Simulation summary

formula; functional; remark; log10 of the desorption rate constant in s⁻¹ (200 °C); log10 of the desorption rate constant in s⁻¹ (300 °C); log10 of the desorption rate constant in s⁻¹ (400 °C)
SiH3F adsorbed on the Mo(111) surface; detailed balance with unit sticking on r2SCAN+rVV10//rev-vdW-DF2; "the same calculation in rev-vdW-DF2 missed its lab check on binding energies; some starts fell apart, so it may be short-lived"; -2.5; 0.8; 3.0